α-cristobalite SiO2(101) with 4.9 single silanols per nm², band of the antisymmetric Si-O stretch of O bonded to Mg and two Si (mixed with the bend of OH bonded to Si; 2 modes per cell) at the reacting site before the step Mg-O-H* + Hf(NMe2)4 → Mg-O-Hf(NMe2)3* + HNMe2 (earlier: MgCp2 binds at O-H and loses Cp as CpH, then H2O replaces the grafted group's Cp with OH, releasing CpH), 1.6 nm² cell; DFT-PBEsol (remark: such values missed their lab check in r2SCAN+rVV10; other bonds also changed, which the equation doesn't show); intensity-weighted mean harmonic frequency 967 cm⁻¹
a-InGaZnO₄ terminated by OH at an areal density of 6.9 nm⁻², band of the antisymmetric Si-C stretch of CH3 bonded to Si (mixed with the rock of CH3 bonded to Si; skeletal bend at Si bonded to two C and two O; one mode per cell) at the reacting site after the step O-H* + O-SiMe2(NMe2)* → (O)2SiMe2* + HNMe2 (earlier: SiMe2(NMe2)2 binds at O-H and loses NMe2 as HNMe2), 1.2 nm² cell; r2SCAN+rVV10 (remark: such values missed their lab check in r2SCAN+rVV10; one small patch, and a learned potential made the glass; the product may have lower forms); ν̃_harm 783 cm⁻¹; harmonic band position after H → D exchange 696 cm⁻¹
GaN(101̄0) fully covered with Ga–NH₂ and N–H groups (one adsorbate per top-layer Ga or N), loss peak (mostly the N-H stretch of weakly hydrogen-bonded NH bonded to three Ga) in the infrared difference spectrum (after less before, reacting groups only, field normal to the surface, 20 cm-1 line width) of the step N-H* + HfCl4 → N-HfCl3* + HCl, 1.0 nm² cell; r2SCAN+rVV10 (remark: the product may have lower forms); ν̃_harm 3329 cm⁻¹
(0001) surface of β-Si₃N₄ bearing 6.0 OH and 6.0 NH per square nanometer, band of the O-H stretch of hydrogen-bonded OH bonded to Si (2 modes per cell) at the reacting site before the step O-H* + SiMe3(NMe2) → O-SiMe3* + HNMe2, 1.5 nm² cell; DFT-PBEsol (remark: such values missed their lab check in r2SCAN+rVV10); intensity-weighted mean harmonic frequency 3273 cm⁻¹
Si(100)-(2×1)-H phase with all dimers doubly occupied as H–Si–Si–H, band of the skeletal bend at C bonded to three C and Hf (mixed with the skeletal bend at CH bonded to two C and Hf; the higher in wavenumber of 2 such; 2 modes per cell) at the reacting site after the step Si-H* + Hf(MeCp)2Me(OMe) → Si-Hf(MeCp)2(OMe)* + CH4, 1.2 nm² cell; r2SCAN+rVV10 (remark: the product may have lower forms); intensity-weighted mean harmonic frequency 633 cm⁻¹; harmonic band position after H → D exchange 555 cm⁻¹
bare (110)-oriented Mo, band of the antisymmetric stretch of H bonded to Mo and Si (mixed with the symmetric stretch of H bonded to Mo and Si; 2 modes per cell) at the reacting site after the step SiH4 → SiH3* + H*, 1.1 nm² cell; rev-vdW-DF2 (remark: such values missed their lab check in r2SCAN+rVV10; the product may have lower forms); intensity-weighted mean harmonic frequency 1020 cm⁻¹
monoclinic HfO₂, La(Hf)-Hᵢ, charge -2, C1 symmetry, local vibrational mode: the 3rd highest of 3; PBEsol at r2SCAN's lattice; harmonic vibrational frequency (96-site supercell, single k-point) 931 cm⁻¹
bare (111)-oriented Ir, band of the symmetric Pt-C stretch of CH3 bonded to Pt (one mode per cell) at the reacting site after the step Pt(MeCp)Me3 → Pt(MeCp)Me2* + Me*, 1.0 nm² cell; rev-vdW-DF2 (remark: such values missed their lab check in r2SCAN+rVV10; other bonds also changed, which the equation doesn't show; the product may have lower forms); ν̃_harm 502 cm⁻¹
bixbyite In₂O₃, N(O)-Zr(In), charge 0, C1 symmetry, local vibrational mode: the only one; PBEsol at r2SCAN's lattice (remark: its lab check passed, but had no case like this); ν_harm 686 cm⁻¹
pristine m-ZrO₂(1̄11) surface, band of the antisymmetric C-H stretch of CH3 bonded to Si (6 modes per cell) at the reacting site after the step SiMe3(NMe2) → SiMe3* + NMe2*, 1.3 nm² cell; r2SCAN+rVV10 (remark: such values missed their lab check in r2SCAN+rVV10; the product may have lower forms); intensity-weighted mean harmonic frequency 3087 cm⁻¹; anharmonic frequency (Morse estimate) 2958 cm⁻¹; harmonic band position after H → D exchange 2282 cm⁻¹
bare (0001)-oriented Ru, band of the C-H stretch of CH3 bonded to N (the higher in wavenumber of 2 such; 2 modes per cell) at the reacting site before the step SiMe3* → SiMe2* + Me* (earlier: SiMe3(NMe2) dissociates at its bond to NMe2), 1.0 nm² cell; r2SCAN+rVV10 (remark: such values missed their lab check in r2SCAN+rVV10); intensity-weighted mean harmonic frequency 2968 cm⁻¹; anharmonic frequency (Morse estimate) 2812 cm⁻¹; harmonic band position after H → D exchange 2172 cm⁻¹
zinc-blende GaAs [F4̄3m], Be(Ga)-Vac(As), charge +2, C3v symmetry, local vibrational mode: the 2nd highest of 2; HSE06 at r2SCAN's lattice; harmonic vibrational frequency (64-site supercell, single k-point) 328 cm⁻¹
AlN(10-10), with one OH on each top Al and one H on each top N, band of the bend of NH bonded to three Al (the higher in wavenumber of 2 such; one mode per cell) at the reacting site before the step O-H* + MoO2Cl2 → O-MoO2Cl* + HCl, 0.9 nm² cell; r2SCAN+rVV10; ν̃_harm 1007 cm⁻¹; harmonic band position after H → D exchange 786 cm⁻¹
zinc-blende GaSb, Si(Sb)-Hᵢ, charge 0, C3v symmetry, local vibrational mode: the 2nd highest of 4, a bend or wag of H across its bonds to Si and Ga, 2-fold degenerate; DFT-r2SCAN (remark: less sure, as it changed much with one k-point); ν_harm 442 cm⁻¹; harmonic frequency with the defect's ²⁸Si replaced by ³⁰Si 440 cm⁻¹
4H-SiC [P6₃mc], B(Si)-Sc(Si), 4H polytype, charge 0, C1 symmetry, local vibrational mode: the 3rd highest of 3, mostly of atoms other than the defect's B, in a phonon gap; RPBE at r2SCAN's lattice (remark: its lab check passed, but had no case like this); ν_harm 664 cm⁻¹
bare buckled-dimer Ge(100)-p(2×2) surface, band of the N-C stretch of CH2 bonded to C and N (2 modes per cell) at the reacting site after the step Hf(NEtMe)4 → Hf(NEtMe)3* + NEtMe*, 1.3 nm² cell; DFT-PBEsol (remark: another conformer than in r2SCAN+rVV10; the product may have lower forms); intensity-weighted mean harmonic frequency 834 cm⁻¹